When B-site ordered inverse spinel NFO (P4122) (temperature: 300, mass of: Ni, mass: 180.0) is calculated with Boltzmann equation in r²SCAN+U, with Ni's mass set to 180 (remark: without scattering by spins), the lattice thermal conductivity along b at 300 K by the Boltzmann equation in r2SCAN+U, with one element's mass changed is 17.08 W/(m K) and the lattice thermal conductivity along c at 300 K by the Boltzmann equation in r2SCAN+U, with one element's mass changed is 17.97 W/(m K). We ran Boltzmann equation in r²SCAN+U, with Ca's mass set to 20 on CaV2O5 (Pmmn) (temperature: 300, mass of: Ca, mass: 20.0) (remark: without scattering by spins) and found that its lattice thermal conductivity along b at 300 K by the Boltzmann equation in r2SCAN+U, with one element's mass changed is 9.19 W/(m K) and its lattice thermal conductivity along c at 300 K by the Boltzmann equation in r2SCAN+U, with one element's mass changed is 4.74 W/(m K). When Ag11V6O26 (P-1) (temperature: 300, mass of: Ag, mass: 63.5) is calculated with Boltzmann equation in r²SCAN+U, with Ag's mass set to 63.5 (remark: without scattering by spins), the lattice thermal conductivity along b at 300 K by the Boltzmann equation in r2SCAN+U, with one element's mass changed is 1.34 W/(m K) and the lattice thermal conductivity along c at 300 K by the Boltzmann equation in r2SCAN+U, with one element's mass changed is 1.99 W/(m K). We ran Boltzmann equation in r²SCAN+U, with Fe's mass set to 300 on MgFeCrO4 (Imma) (temperature: 300, mass of: Fe, mass: 300.0) (remark: without scattering by spins) and found that its lattice thermal conductivity along b at 300 K by the Boltzmann equation in r2SCAN+U, with one element's mass changed is 21.36 W/(m K) and its lattice thermal conductivity along c at 300 K by the Boltzmann equation in r2SCAN+U, with one element's mass changed is 19.14 W/(m K). When 3R-cuprous chromite (temperature: 300, grain: 20, mass of: O, mass: 27.0) is calculated with Boltzmann equation in r²SCAN+U, with O's mass set to 27 (remark: without scattering by spins), the lattice thermal conductivity along b at 300 K by the Boltzmann equation in r2SCAN+U, with one element's mass changed is 53.03 W/(m K), the lattice thermal conductivity along c at 300 K by the Boltzmann equation in r2SCAN+U, with one element's mass changed is 58.41 W/(m K) and the mean lattice thermal conductivity in grains of 20 nm at 300 K by the Boltzmann equation in r2SCAN+U, with one element's mass changed is 14.55 W/(m K). When MgCo2Mn2O8 (Imm2) (temperature: 300, mass of: Mg, mass: 200.0) is calculated with Boltzmann equation in r²SCAN+U, with Mg's mass set to 200 (remark: without scattering by spins), the lattice thermal conductivity along b at 300 K by the Boltzmann equation in r2SCAN+U, with one element's mass changed is 25.29 W/(m K) and the lattice thermal conductivity along c at 300 K by the Boltzmann equation in r2SCAN+U, with one element's mass changed is 20.17 W/(m K). We ran Boltzmann equation in r²SCAN+U, with Mo's mass set to 183.8 on ordered W0.5Mo0.5O2 (Cmmm) (temperature: 300, mass of: Mo, mass: 183.8) (remark: without scattering by spins) and found that its lattice thermal conductivity along b at 300 K by the Boltzmann equation in r2SCAN+U, with one element's mass changed is 29.43 W/(m K) and its lattice thermal conductivity along c at 300 K by the Boltzmann equation in r2SCAN+U, with one element's mass changed is 65.59 W/(m K). When ZFO (Imma) (temperature: 300, grain: 50, mass of: Zn, mass: 24.0) is calculated with Boltzmann equation in r²SCAN+U, with Zn's mass set to 24 (remark: without scattering by spins), the lattice thermal conductivity along b at 300 K by the Boltzmann equation in r2SCAN+U, with one element's mass changed is 16.48 W/(m K), the lattice thermal conductivity along c at 300 K by the Boltzmann equation in r2SCAN+U, with one element's mass changed is 15.86 W/(m K) and the mean lattice thermal conductivity in grains of 50 nm at 300 K by the Boltzmann equation in r2SCAN+U, with one element's mass changed is 6.78 W/(m K). We ran Boltzmann equation in r²SCAN+U, with O's mass set to 39 on K2NiO2 (I4/mmm) (temperature: 300, grain: 20, mass of: O, mass: 39.0) (remark: without scattering by spins) and found that its lattice thermal conductivity along b at 300 K by the Boltzmann equation in r2SCAN+U, with one element's mass changed is 2.86 W/(m K), its lattice thermal conductivity along c at 300 K by the Boltzmann equation in r2SCAN+U, with one element's mass changed is 3.43 W/(m K) and its mean lattice thermal conductivity in grains of 20 nm at 300 K by the Boltzmann equation in r2SCAN+U, with one element's mass changed is 1.75 W/(m K). When CaCu6O8 (Fm-3m) (temperature: 300, mass of: Ca, mass: 157.2) is calculated with Boltzmann equation in r²SCAN+U, with Ca's mass set to 157.2 (remark: without scattering by electrons or spins; metallic, and in good metals electrons carry most of the heat; the lattice part leaves out scattering by electrons, so may be too high), the lattice thermal conductivity along b at 300 K by the Boltzmann equation in r2SCAN+U, with one element's mass changed is 18.46 W/(m K) and the lattice thermal conductivity along c at 300 K by the Boltzmann equation in r2SCAN+U, with one element's mass changed is 18.46 W/(m K). We ran Boltzmann equation in r²SCAN+U, with As's mass set to 52 on popovite (Cu5O2(AsO4)2) (temperature: 300, mass of: As, mass: 52.0) (remark: without scattering by spins) and found that its lattice thermal conductivity along b at 300 K by the Boltzmann equation in r2SCAN+U, with one element's mass changed is 2.69 W/(m K) and its lattice thermal conductivity along c at 300 K by the Boltzmann equation in r2SCAN+U, with one element's mass changed is 2.65 W/(m K). We ran Boltzmann equation in r²SCAN+U, with Al's mass set to 110.4 on LiNi3AlO5 (C2/m) (temperature: 300, mass of: Al, mass: 110.4) (remark: without scattering by spins) and found that its lattice thermal conductivity along b at 300 K by the Boltzmann equation in r2SCAN+U, with one element's mass changed is 8.50 W/(m K) and its lattice thermal conductivity along c at 300 K by the Boltzmann equation in r2SCAN+U, with one element's mass changed is 10.34 W/(m K).